Simulation summary

Calculations on KB5C (space group P31) with r2SCAN+rVV10 yield a shear modulus of 132 GPa and a modulus of elasticity of 310 GPa.
With DFT (r2SCAN), we obtain for TbMoSi (space group Pmmn) a shear modulus of 61 GPa and a modulus of elasticity of 155 GPa.
With DFT (r2SCAN), we obtain for K2NiSb2 (space group Cmcm) a shear modulus of 11 GPa and a modulus of elasticity of 28 GPa.
Calculations on WCoSi (space group Ama2) with DFT (r2SCAN) yield a shear modulus of 186 GPa and a modulus of elasticity of 464 GPa.
Calculations on TiAs2O7 (space group P21/c) with DFT (r2SCAN) yield a shear modulus of 37 GPa and a modulus of elasticity of 80 GPa.
Calculations on Pb3Ir3O11 (space group Pn-3) with DFT (r2SCAN) yield a shear modulus of 52 GPa and a modulus of elasticity of 138 GPa.
With DFT (r2SCAN), we obtain for Sc7GaN7 (space group P4/mmm) a shear modulus of 134 GPa and a modulus of elasticity of 319 GPa.
With r2SCAN+rVV10, we obtain for BaSr2La2YTe6 (space group P-4m2) a shear modulus of 26 GPa and a modulus of elasticity of 65 GPa.